Si vacancy near the interface of SiO2 on 4H-SiC(11-20), site coordinated to 4 C in the 4H-SiC layer, at a distance of 5.3 Å from interface 2
functional: TASK
remark: one site in one model; one charge is only metastable; the same calculation in HSE06 missed its lab check
transition level above valence band of 4H-SiC (-3/-4): 2.97 eV